First-principles data

We ran r2SCAN meta-GGA on the (101) surface of Co5Ge2Si3 [P4/mmm] (10.8 Å film) (remark: doubtful) and found that its work function is 4.93 eV.

When orthorhombic MoW (010) [Cmmm] (9.0-Å-thick slab) is calculated with DFT (PBE), the work function is 4.72 eV.

When the (001) surface of ScHf4N5 [I4/m] (6.8 Å film) is calculated with DFT (PBE), the work function is 2.22 eV.

When a free-standing 2D crystal of rhombohedral ScSbSe$_{2}$Te [R3m] (number of layers: 2) is calculated with SCAN (remark: doubtful), the work function is 6.36 eV.

We ran DFT (PBE) on the (100) surface of WAs2 [C2/m] (8.0 Å film) and found that its work function is 4.61 eV.

When a sheet of MoSTe [R3m] (5 layers) is calculated with DFT-LDA (remark: doubtful), the work function is 3.64 eV.

When tetragonal Sn$_{2}$AgMg$_{2}$ (001) [I4$_{1}$/amd] (15.7-Å-thick slab) is calculated with DFT (PBEsol), the work function is 4.04 eV.

We ran DFT (PBE) on tetragonal MoWTa (110) [I4mm] (9.0-Å-thick slab) and found that its work function is 4.21 eV.